Calculated properties

DFT-r2SCAN gives the a-HfO2–TaSi3 interface (remark: a learned potential made the glass) a work function of the metal surface exposed by separating the interface of 4.57 eV and an unrelaxed work of adhesion of 1.81 J m⁻².
DFT-r2SCAN gives CaPt on amorphous ZrO2 (remark: a learned potential made the glass) a work function of the metal surface exposed by separating the interface of 2.66 eV and an unrelaxed work of adhesion of 2.25 J m⁻².
DFT-r2SCAN predicts that the a-Al2O3–Ba interface (remark: a learned potential made the glass) has a work function of the metal surface exposed by separating the interface of 2.33 eV.
DFT-r2SCAN gives In on amorphous Al2O3 (remark: a learned potential made the glass) a work function of the metal surface exposed by separating the interface of 3.88 eV and an unrelaxed work of adhesion of 0.400 J m⁻².
DFT-r2SCAN gives CoTa on amorphous Al2O3 (remark: a learned potential made the glass) a work function of the metal surface exposed by separating the interface of 4.02 eV and an unrelaxed work of adhesion of 2.56 J m⁻².
DFT-r2SCAN gives the a-HfO2–Ca3Y interface (remark: a learned potential made the glass) a work function of the metal surface exposed by separating the interface of 2.89 eV.
DFT-r2SCAN gives the a-ZrO2–Sr3Au interface (remark: a learned potential made the glass) a work function of the metal surface exposed by separating the interface of 2.60 eV.
DFT-r2SCAN gives the a-Al2O3–HfSi interface (remark: a learned potential made the glass) a work function of the metal surface exposed by separating the interface of 3.63 eV and an unrelaxed work of adhesion of 1.90 J m⁻².
DFT-r2SCAN gives the a-Al2O3–IrNi interface (remark: a learned potential made the glass) a work function of the metal surface exposed by separating the interface of 4.72 eV and an unrelaxed work of adhesion of 1.60 J m⁻².
DFT-r2SCAN predicts that the a-HfSiO4–Ni interface (remark: a learned potential made the glass) has a work function of the metal surface exposed by separating the interface of 4.39 eV and an unrelaxed work of adhesion of 1.09 J m⁻².
DFT-r2SCAN gives the a-ZrO2–Ba interface (remark: a learned potential made the glass) a work function of the metal surface exposed by separating the interface of 2.36 eV.
DFT-r2SCAN gives the a-ZrO2–Ti interface (remark: a learned potential made the glass) a work function of the metal surface exposed by separating the interface of 3.74 eV and an unrelaxed work of adhesion of 4.97 J m⁻².
DFT-r2SCAN gives the a-Al2O3–Pt3Al interface (remark: a learned potential made the glass) a work function of the metal surface exposed by separating the interface of 4.95 eV and an unrelaxed work of adhesion of 1.53 J m⁻².
DFT-r2SCAN predicts that the a-HfSiO4–BaOs interface (remark: a learned potential made the glass) has a work function of the metal surface exposed by separating the interface of 2.27 eV.
DFT-r2SCAN predicts that AlPd on amorphous ZrO2 (remark: a learned potential made the glass) has a work function of the metal surface exposed by separating the interface of 4.33 eV and an unrelaxed work of adhesion of 1.82 J m⁻².
DFT-r2SCAN predicts that the a-Al2O3–Sr3Ir interface (remark: a learned potential made the glass) has a work function of the metal surface exposed by separating the interface of 2.53 eV.